Relaxed structures from a DFT study of these cases:
- an O vacancy with 2 N in place of 2 O beside it near the interface of amorphous Al2O3 on amorphous InGaZnO4
- an O vacancy near the interface of amorphous Al2O3 on amorphous InGaZnO4

They can include metastable forms and reference structures, such as a clean host or a free molecule. Learned potentials proposed many of the starting structures, and made any amorphous part.

A periodic cell (Al52Ga20In20N2O155Zn20, charge +5, net moment 1 μB), relaxed in r2SCAN:
269
Lattice="11 0 0 0 11 0 0 0 25.6374" pbc="T T T"
O 7.548 9.48 0.242
Ga 8.3 3.73 0.319
O 0.284 9.913 0.265
In 2.566 3.88 0.519
O 5.649 7.169 0.612
Zn 6.942 0.265 0.657
Zn 3.564 0.522 0.692
Ga 5.775 5.301 1.001
In 9.4 9.097 1.025
In 3.548 7.458 1.077
O 5.915 3.217 1.162
O 8.989 5.275 1.181
In 10.954 6.137 1.195
O 1.398 7.702 1.158
O 3.902 5.264 1.464
O 9.079 2.605 1.594
O 3.324 9.819 1.633
O 3.115 2.165 1.729
Zn 10.973 2.899 1.66
O 0.446 0.983 1.77
Zn 1.449 9.621 1.858
O 5.816 0.307 2.343
O 0.957 4.441 2.252
O 9.668 7.569 2.507
O 8.816 10.581 2.48
Ga 5.742 2.127 2.565
O 6.393 5.513 2.82
Zn 8.478 5.852 2.994
Ga 10.375 0.315 3.079
O 4.231 7.606 3.081
Zn 8.757 2.891 3.437
Zn 4.562 4.799 3.382
In 4.317 9.788 3.442
Ga 2.829 2.054 3.523
O 0.444 9.773 3.55
O 0.989 6.728 3.765
O 7.108 2.08 3.883
O 4.58 2.826 3.874
Ga 1.323 4.894 4.031
Ga 10.7 8.03 3.966
In 7.333 10.886 4.052
In 6.068 7.203 4.192
Zn 2.782 7.204 4.287
O 6.108 9.258 4.258
O 3.087 0.404 4.359
O 9.473 4.405 4.359
O 10.047 1.481 4.469
O 1.656 2.994 4.558
O 3.155 5.269 4.617
O 8.05 6.848 4.849
Zn 1.614 10.17 5.125
O 3.033 8.863 5.206
Ga 5.828 2.559 5.383
Zn 10.811 3.187 5.429
O 6.401 4.265 5.544
O 8.556 10.164 5.597
O 6.033 0.735 5.775
O 10.619 8.213 5.769
O 0.813 4.918 5.968
In 8.352 5.05 5.997
Zn 4.004 0.567 6.088
O 5.327 6.92 6.111
In 9.838 0.568 6.422
In 2.752 4.133 6.438
In 8.625 8.24 6.52
O 4.221 2.537 6.592
Zn 0.311 6.614 6.719
O 0.759 10.77 6.737
In 3.877 8.04 7.009
O 9.96 2.658 7.131
Zn 5.682 5.27 7.084
O 9.435 6.33 7.346
O 4.348 10.176 7.364
O 1.731 7.694 7.643
In 6.486 10.739 7.619
O 3.885 5.371 7.85
O 7.403 4.575 7.931
O 7.117 8.748 7.866
Ga 0.842 9.336 7.889
O 8.429 0.571 8.015
O 2.156 2.973 8.062
Ga 4.054 2.353 8.518
In 8.011 2.642 8.504
O 5.977 1.836 8.573
O 10.123 9.204 8.632
In 0.31 3.12 8.859
Zn 8.651 5.63 9.038
O 4.216 8.15 9.137
Ga 3.96 10.083 9.243
O 3.477 0.876 9.447
O 1.965 9.702 9.375
O 9.501 3.905 9.683
Ga 4.14 5.338 9.671
Zn 2.244 7.714 9.727
In 6.415 8.056 9.751
In 9.384 10.953 9.832
O 10.928 1.32 9.878
O 5.798 10.246 9.887
Zn 1.653 0.48 10.085
O 4.123 3.506 10.064
O 5.83 5.961 10.074
O 8.364 7.171 10.123
Ga 9.934 8.077 10.152
O 0.431 7.041 10.323
Zn 6.135 1.196 10.421
O 8.091 1.512 10.467
O 1.278 3.825 10.812
O 3.124 6.29 10.974
Ga 2.85 2.937 11.316
O 9.945 9.559 11.315
In 9.384 2.785 11.501
Zn 6.475 5.101 11.616
In 0.821 5.612 11.692
O 2.148 1.304 11.771
O 5.929 8.294 11.897
O 3.458 9.234 11.87
O 5.297 1.195 12.101
Ga 4.306 7.392 12.077
Zn 5.137 10.263 12.195
O 7.585 3.769 12.366
O 10.116 4.525 12.762
O 10.051 1.299 12.863
O 3.695 3.438 12.908
Ga 0.925 1.174 13.086
O 5.439 5.854 13.065
Ga 9.945 9.044 13.111
O 8.557 7.894 13.178
O 0.649 8.143 13.348
Ga 2.335 9.112 13.319
Ga 5.005 2.277 13.476
Ga 6.907 8.46 13.531
Al 8.522 4.477 13.647
Zn 3.538 5.213 13.572
O 3.236 7.252 13.589
O 1.227 5.405 13.763
O 6.406 10.2 13.825
O 1.47 10.682 13.97
O 0.983 2.539 14.287
Al 0.102 4.043 14.279
O 7.82 5.759 14.569
Al 0.834 6.933 14.673
O 9.656 10.022 14.662
In 9.407 1.093 14.903
O 9.326 3.442 14.87
N 5.969 3.699 14.889
Al 5.991 5.937 14.864
O 4.922 1.2 15.04
O 5.825 7.742 15.004
O 3.186 9.248 15.068
O 4.251 5.719 15.437
Al 3.735 7.557 15.402
Al 6.147 10.892 15.407
O 10.316 7.208 15.523
Al 2.03 10.418 15.71
O 2.971 3.446 15.825
Al 8.685 6.547 15.949
O 2.076 6.787 15.874
O 7.663 0.621 16.03
N 5.867 3.51 16.04
Al 1.293 2.567 16.128
O 0.467 4.257 16.074
Al 9.942 8.939 16.067
O 2.364 1.095 16.215
Al 3.945 2.059 16.241
Al 2.71 5.123 16.225
O 8.267 8.252 16.366
O 0.569 9.644 16.406
O 10.567 1.851 16.555
Al 9.751 3.563 16.745
O 5.616 9.744 16.667
O 6.657 6.148 16.756
Al 6.522 8.098 16.813
O 8.983 5.198 17.067
O 7.974 2.936 17.331
O 4.048 7.716 17.295
Al 7.297 4.584 17.472
O 2.786 10.229 17.641
Al 7.797 1.221 17.74
Al 4.296 9.385 17.811
O 4.243 1.823 17.921
O 2.577 5.217 17.952
O 1.528 2.605 18.058
Al 1.036 9.582 18.128
Al 2.574 1.049 18.336
Al 2.817 6.919 18.376
O 10.274 3.526 18.53
O 6.447 0.489 18.607
O 1.449 7.963 18.604
O 6.662 8.316 18.62
O 10.249 9.101 18.554
O 9.273 0.801 18.669
Al 10.835 1.804 18.678
Al 1.166 4.331 18.709
O 0.898 0.237 18.824
O 0.122 5.766 18.855
O 7.404 4.934 19.207
Al 9.475 5.084 19.241
Al 10.755 7.455 19.302
Al 7.278 6.846 19.432
O 8.999 6.88 19.405
Al 5.13 1.5 19.49
O 4.557 9.378 19.608
Al 9.48 10.307 19.621
Al 6.364 9.947 19.782
O 3.325 0.925 19.984
O 3.502 6.738 19.988
O 0.44 1.934 20.447
O 6.03 2.812 20.417
O 1.855 4.26 20.393
O 7.994 10.094 20.438
O 5.955 6.394 20.5
Al 0.959 0.217 20.762
Al 6.103 4.611 20.838
Al 4.835 7.771 20.783
O 2.045 9.774 20.833
O 5.591 0.358 20.873
O 9.77 4.721 20.949
O 0.14 7.477 21.024
Al 3.75 10.457 20.993
Al 2.955 5.479 21.103
O 10.413 10.415 21.078
O 6.22 8.783 21.407
Al 1.277 3.002 21.524
O 4.368 4.536 21.642
Al 6.618 1.666 21.831
Al 1.666 8.195 21.802
Al 0.071 5.793 21.856
O 3.618 8.324 22.017
Al 7.607 9.624 22.115
O 1.851 6.301 22.202
O 8.289 2.342 22.263
O 7.201 4.837 22.296
Al 8.893 4.195 22.413
O 0.994 0.49 22.55
O 2.666 2.478 22.553
O 0.413 3.996 22.666
O 3.869 10.957 22.771
Al 10.597 10.255 22.886
O 6.99 0.098 22.988
Al 4.131 3.367 22.953
O 9.064 9.085 22.985
O 5.609 2.403 23.124
O 9.777 5.944 23.104
Al 2.467 0.862 23.334
O 0.772 8.885 23.289
O 5.021 6.44 23.552
Al 4.138 7.91 23.643
Al 6.586 5.776 23.679
Al 5.355 10.834 23.742
Al 9.275 7.471 23.772
Al 8.733 1.728 23.884
O 10.016 0.533 24.216
O 9.331 3.542 24.242
O 7.572 7.179 24.194
O 5.354 9.126 24.238
Al 0.112 3.947 24.37
O 4.079 3.486 24.725
O 2.823 8.019 24.781
O 2.159 0.536 24.995
Al 5.729 2.625 25.015
Al 1.04 8.393 25.022
O 6.726 4.627 25.075
O 5.197 0.81 25.234
O 7.508 1.945 25.167
O 10.274 7.658 25.235
Al 6.543 8.231 25.197
O 1.023 5.146 25.269
O 0.622 2.59 25.382
Al 0.456 0.745 25.53

A periodic cell (Al52Ga20In20N2O155Zn20, charge +6), relaxed in HSE06:
269
Lattice="11 0 0 0 11 0 0 0 25.6374" pbc="T T T"
Ga 8.289 3.748 0.306
O 7.535 9.502 0.271
O 0.252 9.941 0.257
In 2.568 3.911 0.502
O 5.602 7.202 0.539
Zn 6.88 0.282 0.61
Zn 3.534 0.575 0.678
Ga 5.754 5.347 0.969
In 3.532 7.5 1.048
In 9.389 9.114 1.019
O 1.393 7.729 1.138
O 5.908 3.265 1.15
O 8.982 5.291 1.165
In 10.946 6.159 1.178
O 3.885 5.304 1.436
O 9.075 2.637 1.591
Zn 10.976 2.929 1.65
O 3.319 9.872 1.632
O 3.078 2.214 1.732
O 0.424 1.002 1.763
Zn 1.444 9.659 1.824
O 5.825 0.353 2.331
O 0.921 4.486 2.28
Ga 5.761 2.169 2.548
O 9.684 7.582 2.484
O 8.849 10.529 2.558
O 6.363 5.581 2.785
Zn 8.44 5.905 2.944
O 4.219 7.655 3.05
Ga 10.396 0.324 3.087
Zn 4.525 4.827 3.338
Zn 8.774 2.901 3.435
In 4.314 9.826 3.42
Ga 2.835 2.082 3.53
O 0.479 9.791 3.546
O 1.002 6.765 3.812
O 7.114 2.112 3.865
O 4.585 2.856 3.85
Ga 10.718 8.06 3.931
Ga 1.316 4.924 4.049
In 7.328 10.921 4.017
In 6.037 7.241 4.167
O 6.106 9.294 4.217
Zn 2.803 7.226 4.283
O 3.105 0.431 4.368
O 9.492 4.379 4.399
O 10.041 1.438 4.506
O 1.663 3.014 4.573
O 3.155 5.283 4.619
O 8.014 6.848 4.81
Zn 1.633 10.186 5.126
O 3.058 8.887 5.221
Ga 5.821 2.606 5.349
Zn 10.82 3.179 5.449
O 6.401 4.3 5.52
O 6.027 0.794 5.73
O 10.537 8.263 5.723
O 8.358 10.239 5.76
O 0.825 4.944 5.983
In 8.344 5.058 5.966
Zn 4.045 0.587 6.089
O 5.343 6.972 6.097
In 2.736 4.133 6.448
In 9.841 0.542 6.452
In 8.573 8.204 6.451
O 4.236 2.569 6.607
Zn 0.306 6.674 6.677
O 0.755 10.762 6.741
Zn 5.681 5.298 7.041
In 3.883 8.063 6.999
O 10.023 2.601 7.162
O 9.421 6.35 7.297
O 4.474 10.195 7.356
In 6.652 10.702 7.426
O 1.717 7.747 7.645
O 3.883 5.395 7.809
O 7.438 4.549 7.898
O 7.155 8.73 7.875
Ga 0.88 9.391 7.952
O 8.49 0.586 8.106
O 2.179 2.989 8.107
Ga 4.113 2.362 8.521
In 8.015 2.638 8.535
O 6.017 1.816 8.592
O 10.195 9.293 8.746
In 0.317 3.049 8.859
Zn 8.689 5.623 8.991
O 4.23 8.137 9.105
Ga 4.057 10.091 9.197
O 2.06 9.749 9.39
O 3.57 0.887 9.48
Ga 4.148 5.393 9.615
O 9.529 3.875 9.671
In 6.444 8.032 9.733
Zn 2.276 7.764 9.752
In 9.461 0.008 9.934
O 0.076 1.299 10.032
O 4.125 3.562 10.033
O 5.844 5.971 10.011
O 5.811 10.14 10.004
O 8.399 7.155 10.106
Zn 1.811 0.499 10.185
Ga 9.941 8.1 10.174
Zn 6.171 1.129 10.416
O 0.469 7.118 10.398
O 8.133 1.543 10.537
O 1.206 3.856 10.843
O 3.137 6.268 10.978
Ga 2.81 3.111 11.251
O 9.864 9.531 11.402
In 9.375 2.888 11.542
Zn 6.474 5.139 11.558
In 0.839 5.673 11.732
O 3.45 9.127 11.923
O 2.382 1.373 11.991
O 5.964 8.138 11.958
O 5.31 1.007 12.093
Ga 4.286 7.329 12.12
Zn 5.245 10.082 12.06
O 7.732 4.011 12.329
O 10.188 4.663 12.793
O 10.061 1.373 12.89
O 3.667 3.415 12.875
Ga 0.906 1.176 13.129
O 5.394 5.742 13.056
Ga 4.106 1.665 13.185
Ga 9.938 8.955 13.16
O 8.578 7.759 13.3
O 0.665 8.098 13.436
Ga 2.35 9.046 13.383
Ga 6.933 8.397 13.592
Al 8.603 4.682 13.668
Zn 3.475 5.124 13.674
O 3.302 7.189 13.683
O 1.303 5.399 13.797
O 6.402 10.111 13.838
O 1.525 10.681 13.971
O 1.013 2.561 14.293
N 6.695 2.692 14.336
Al 0.132 4.065 14.296
Al 5.902 5.921 14.746
O 9.664 10.016 14.657
N 6.181 3.522 14.818
O 9.371 3.562 14.841
O 7.691 5.707 14.782
Al 0.851 6.888 14.766
O 4.69 1.112 14.939
In 9.333 1.081 14.893
O 5.854 7.665 15.112
O 3.142 9.194 15.126
Al 6.064 10.886 15.352
O 4.335 5.634 15.545
Al 3.747 7.526 15.493
O 10.311 7.191 15.585
O 2.967 3.42 15.83
Al 1.997 10.379 15.758
O 2.122 6.716 15.932
O 7.575 0.634 15.997
O 0.485 4.269 16.095
Al 8.671 6.576 16.078
Al 9.938 8.946 16.075
O 2.247 1.074 16.235
Al 3.815 1.962 16.217
Al 1.232 2.573 16.152
Al 2.764 5.075 16.317
O 8.265 8.299 16.368
O 0.54 9.634 16.445
O 10.492 1.877 16.493
O 5.553 9.765 16.638
Al 9.761 3.591 16.72
Al 6.536 8.192 16.876
O 9.023 5.185 17.086
O 7.784 2.969 17.231
O 6.804 6.298 17.308
O 4.044 7.722 17.35
Al 7.721 1.252 17.721
Al 7.423 4.617 17.661
O 2.752 10.229 17.655
Al 4.279 9.405 17.845
O 4.206 1.812 17.88
O 2.611 5.205 18.025
O 1.48 2.617 18.066
Al 1.001 9.579 18.185
Al 2.528 1.045 18.365
Al 2.809 6.925 18.435
O 10.185 3.501 18.528
O 6.395 0.517 18.604
O 9.222 0.821 18.631
O 1.412 7.94 18.597
O 6.702 8.502 18.644
O 10.232 9.112 18.604
Al 10.782 1.823 18.725
O 0.854 0.263 18.828
Al 1.195 4.329 18.768
O 0.13 5.726 18.923
Al 7.238 6.851 19.186
O 8.979 6.852 19.329
Al 10.723 7.436 19.318
O 7.543 4.793 19.38
Al 9.488 5.057 19.351
Al 5.088 1.498 19.502
O 4.541 9.39 19.623
Al 9.439 10.338 19.628
Al 6.35 9.979 19.809
O 3.316 0.902 19.977
O 3.482 6.774 20.045
O 5.957 6.4 20.323
O 5.972 2.829 20.415
O 1.89 4.262 20.432
O 0.434 1.97 20.46
O 7.968 10.187 20.474
Al 0.927 0.242 20.772
Al 6.145 4.643 20.813
Al 4.871 7.766 20.805
O 1.978 9.78 20.792
O 5.581 0.376 20.891
O 9.825 4.713 21.031
O 0.108 7.473 21.038
Al 3.707 10.397 21.016
O 10.375 10.47 21.083
Al 2.966 5.502 21.151
O 6.224 8.797 21.424
Al 1.28 3.022 21.554
O 4.391 4.576 21.666
Al 6.603 1.696 21.806
Al 1.631 8.218 21.789
Al 0.088 5.808 21.913
O 3.614 8.45 21.98
Al 7.594 9.659 22.127
O 1.86 6.36 22.22
O 8.254 2.397 22.255
O 7.187 4.9 22.297
Al 8.858 4.239 22.448
O 0.98 0.512 22.547
O 2.675 2.48 22.548
O 0.495 4.049 22.712
O 3.843 10.983 22.77
Al 4.136 3.373 22.934
Al 10.571 10.284 22.885
O 7.009 0.149 23.001
O 9.051 9.114 22.99
O 5.591 2.39 23.124
O 9.777 5.965 23.141
Al 2.45 0.88 23.333
O 0.75 8.915 23.279
O 5.034 6.582 23.415
Al 4.132 8.032 23.613
Al 6.554 5.846 23.659
Al 5.348 10.927 23.711
Al 9.266 7.502 23.773
Al 8.69 1.741 23.857
O 9.991 0.567 24.201
O 9.322 3.564 24.228
O 7.563 7.224 24.198
O 5.356 9.219 24.233
Al 0.099 3.969 24.383
O 4.075 3.532 24.704
O 2.819 8.082 24.762
O 2.127 0.562 24.99
Al 5.72 2.678 25.005
O 6.689 4.676 25.048
Al 1.026 8.43 25.008
O 5.176 0.866 25.229
O 7.492 1.996 25.16
O 10.266 7.689 25.234
Al 6.527 8.286 25.172
O 1.016 5.152 25.295
O 0.603 2.61 25.384
Al 0.426 0.774 25.518

A periodic cell (Al52Ga20In20N2O155Zn20, charge +5, net moment 1 μB), relaxed in HSE06:
269
Lattice="11 0 0 0 11 0 0 0 25.6374" pbc="T T T"
O 0.27 9.914 0.246
Ga 8.307 3.731 0.294
O 7.548 9.472 0.257
In 2.582 3.895 0.482
Zn 6.9 0.252 0.615
O 5.633 7.18 0.56
Zn 3.551 0.554 0.681
Ga 5.774 5.322 0.967
In 3.555 7.478 1.044
In 9.402 9.092 1.011
O 5.913 3.24 1.144
O 1.409 7.702 1.127
O 8.992 5.276 1.155
In 10.954 6.138 1.159
O 3.901 5.284 1.427
O 9.088 2.626 1.586
Zn 10.99 2.912 1.631
O 3.327 9.851 1.633
O 0.428 0.984 1.746
O 3.08 2.2 1.719
Zn 1.452 9.63 1.819
O 5.832 0.336 2.329
O 0.931 4.476 2.257
Ga 5.773 2.152 2.548
O 9.688 7.563 2.48
O 8.845 10.527 2.533
O 6.381 5.558 2.788
Zn 8.463 5.87 2.955
Ga 10.393 0.315 3.072
O 4.23 7.632 3.05
Zn 4.542 4.817 3.337
Zn 8.78 2.886 3.431
In 4.316 9.81 3.427
Ga 2.837 2.078 3.518
O 0.471 9.777 3.531
O 4.589 2.844 3.84
O 1.013 6.758 3.794
O 7.12 2.099 3.868
Ga 10.716 8.043 3.931
Ga 1.328 4.916 4.026
In 7.333 10.905 4.023
In 6.051 7.226 4.172
O 6.109 9.279 4.215
Zn 2.811 7.217 4.286
O 3.1 0.427 4.355
O 9.469 4.398 4.373
O 10.05 1.447 4.484
O 1.655 3.012 4.545
O 3.161 5.272 4.609
O 8.019 6.86 4.833
Zn 1.628 10.182 5.106
O 3.06 8.887 5.205
Ga 5.814 2.597 5.353
Zn 10.817 3.195 5.44
O 6.394 4.293 5.523
O 6.014 0.78 5.721
O 10.547 8.243 5.721
O 8.398 10.233 5.728
O 0.822 4.942 5.954
In 8.339 5.063 5.969
Zn 4.021 0.593 6.089
O 5.322 6.953 6.093
In 9.84 0.567 6.443
In 2.739 4.15 6.444
In 8.587 8.23 6.492
O 4.22 2.566 6.59
Zn 0.297 6.654 6.674
O 0.745 10.752 6.714
In 3.895 8.081 7
O 9.989 2.641 7.143
Zn 5.679 5.29 7.06
O 9.418 6.349 7.309
O 4.444 10.198 7.354
In 6.596 10.734 7.463
O 1.725 7.721 7.615
O 3.896 5.358 7.842
O 7.433 4.552 7.893
O 7.138 8.766 7.896
Ga 0.859 9.362 7.908
O 8.456 0.595 8.06
O 2.154 3.003 8.072
Ga 4.074 2.373 8.514
In 8.016 2.644 8.523
O 5.999 1.829 8.566
O 10.156 9.243 8.665
In 0.311 3.086 8.879
Zn 8.659 5.627 9.002
O 4.244 8.16 9.102
Ga 4.024 10.1 9.215
O 3.513 0.884 9.421
O 2.024 9.705 9.355
O 9.505 3.891 9.71
Ga 4.152 5.35 9.658
Zn 2.254 7.723 9.713
O 10.985 1.268 9.833
In 6.416 8.063 9.766
In 9.405 10.982 9.872
O 5.859 5.951 10.016
O 5.765 10.214 10.031
Zn 1.712 0.47 10.093
O 4.114 3.521 10.065
O 8.369 7.166 10.098
Ga 9.926 8.088 10.134
Zn 6.141 1.179 10.412
O 0.428 7.068 10.352
O 8.107 1.539 10.497
O 1.266 3.848 10.827
O 3.14 6.316 10.943
Ga 2.837 2.965 11.316
O 9.876 9.541 11.329
In 9.314 2.847 11.564
Zn 6.486 5.131 11.579
In 0.757 5.615 11.691
O 2.152 1.325 11.775
O 5.93 8.23 11.928
O 3.447 9.221 11.919
O 5.358 1.21 12.14
Ga 4.267 7.409 12.083
Zn 5.162 10.252 12.153
O 7.589 3.86 12.439
O 10.096 4.59 12.8
O 10.057 1.358 12.877
O 3.681 3.441 12.913
O 5.368 5.827 12.993
Ga 0.935 1.177 13.097
Ga 9.916 8.986 13.1
O 8.538 7.825 13.217
O 0.628 8.121 13.381
Ga 2.319 9.095 13.358
Ga 4.948 2.263 13.496
Zn 3.432 5.208 13.582
O 3.235 7.24 13.618
Ga 6.897 8.43 13.562
Al 8.523 4.554 13.732
O 1.229 5.4 13.752
O 6.378 10.156 13.843
O 1.46 10.675 13.984
O 1.011 2.55 14.282
Al 0.108 4.035 14.294
O 9.663 10.017 14.614
O 7.711 5.727 14.746
Al 5.887 5.899 14.698
Al 0.801 6.907 14.698
In 9.409 1.079 14.902
O 9.363 3.471 14.878
N 5.913 3.749 14.949
O 4.949 1.227 15.07
O 5.862 7.661 15.072
O 3.138 9.21 15.103
Al 6.147 10.891 15.406
O 4.239 5.703 15.457
O 10.277 7.178 15.545
Al 3.692 7.527 15.452
Al 1.998 10.391 15.742
O 2.997 3.415 15.846
O 2.051 6.745 15.884
O 7.677 0.584 16.022
Al 9.933 8.934 16.008
Al 1.307 2.542 16.13
N 5.968 3.606 16.102
O 0.531 4.251 16.08
Al 8.64 6.559 16.097
O 2.361 1.064 16.201
Al 2.657 5.078 16.249
Al 3.919 2.007 16.275
O 8.273 8.313 16.353
O 0.526 9.635 16.434
O 10.585 1.834 16.515
O 5.569 9.752 16.641
Al 9.778 3.522 16.756
Al 6.543 8.178 16.841
O 9.014 5.129 17.064
O 6.855 6.313 17.241
O 8.033 2.873 17.304
O 4.022 7.704 17.316
Al 7.356 4.506 17.523
Al 7.812 1.181 17.744
O 2.758 10.204 17.652
Al 4.281 9.373 17.828
O 4.225 1.777 17.947
O 2.57 5.196 17.972
O 1.536 2.568 18.062
Al 1.002 9.549 18.166
Al 2.566 1.007 18.378
Al 2.802 6.897 18.402
O 10.302 3.49 18.538
O 6.448 0.489 18.609
O 1.417 7.919 18.597
O 6.689 8.464 18.625
O 10.252 9.084 18.633
O 9.292 0.775 18.665
Al 10.848 1.778 18.707
Al 1.168 4.298 18.736
O 0.892 0.219 18.842
O 0.124 5.719 18.913
Al 7.227 6.786 19.11
O 7.486 4.752 19.267
Al 9.465 5.035 19.279
O 8.963 6.82 19.291
Al 10.714 7.414 19.307
Al 5.119 1.456 19.516
O 4.552 9.359 19.613
Al 9.474 10.3 19.654
Al 6.375 9.936 19.792
O 3.323 0.853 20.012
O 3.497 6.74 20.005
O 5.971 6.369 20.298
O 5.993 2.79 20.426
O 1.893 4.235 20.4
O 0.465 1.926 20.461
O 7.99 10.135 20.473
Al 0.96 0.205 20.778
Al 6.16 4.612 20.77
Al 4.885 7.739 20.759
O 1.995 9.732 20.814
O 5.61 0.334 20.891
O 9.785 4.7 20.982
O 0.091 7.45 21.033
Al 3.721 10.349 21.02
Al 2.972 5.472 21.108
O 10.401 10.442 21.106
O 6.231 8.76 21.421
Al 1.304 2.995 21.531
O 4.399 4.553 21.641
Al 6.619 1.66 21.809
Al 1.63 8.174 21.778
Al 0.074 5.774 21.861
O 3.639 8.388 21.969
Al 7.604 9.62 22.122
O 1.857 6.318 22.18
O 8.272 2.359 22.252
O 7.193 4.863 22.273
Al 8.868 4.201 22.418
O 2.69 2.465 22.548
O 1.007 0.474 22.56
O 0.47 4.009 22.669
O 3.863 10.945 22.773
Al 4.157 3.358 22.921
Al 10.592 10.252 22.892
O 7.024 0.112 23.003
O 9.063 9.083 22.994
O 5.608 2.367 23.122
O 9.79 5.927 23.124
Al 2.476 0.86 23.331
O 0.76 8.871 23.277
O 5.042 6.52 23.469
Al 6.576 5.802 23.646
Al 4.152 7.983 23.603
Al 5.366 10.882 23.713
Al 9.286 7.466 23.759
Al 8.706 1.713 23.857
O 10.006 0.54 24.202
O 9.331 3.536 24.22
O 7.582 7.184 24.185
O 5.373 9.174 24.226
Al 0.108 3.948 24.353
O 4.092 3.507 24.694
O 2.84 8.051 24.756
O 2.15 0.545 24.99
Al 5.734 2.645 24.999
O 6.714 4.644 25.045
Al 1.045 8.397 25.003
O 5.192 0.831 25.226
O 7.507 1.964 25.159
O 10.278 7.659 25.228
Al 6.547 8.245 25.165
O 1.028 5.13 25.267
O 0.615 2.592 25.363
Al 0.444 0.753 25.507
